{"formula": "IrNi8", "sg": "I4/mmm, No. 139", "xc": "HSE06", "magnetic moment per atom [μB/atom]": 1.0}
{"formula": "CrAl", "sg": "Fd-3m", "case": "-1.5% biaxial strain in the (110) plane", "xc": "PBEsol+SOC", "magnetic moment per atom [μB/atom]": 0.0}
{"formula": "NiPt5", "sg": "P4/mmm, No. 123", "xc": "LDA", "remark": "doubtful", "magnetic moment per atom [μB/atom]": 0.1}
{"formula": "CrSeS", "sg": "P3m1", "xc": "SCAN", "magnetic moment per atom [μB/atom]": 0.7}
{"formula": "MnFeCo3Ni3", "sg": "P4mm, No. 99", "xc": "SCAN", "magnetic moment per atom [μB/atom]": 1.7}
{"formula": "tetragonal Ca3Mn2O7", "xc": "r2SCAN+rVV10", "remark": "not the ground state", "magnetic moment per atom [μB/atom]": 0.5}
{"formula": "ZrFeCo4", "sg": "F-43m, No. 216", "case": "-2.4% equibiaxial strain in (001)", "xc": "GAM", "magnetic moment per atom [μB/atom]": 1.4}
{"formula": "Fe5PtCoNi3", "sg": "P4mm, No. 99", "case": "+0.8% equibiaxial strain in (001)", "xc": "PBEsol", "magnetic moment per atom [μB/atom]": 1.7}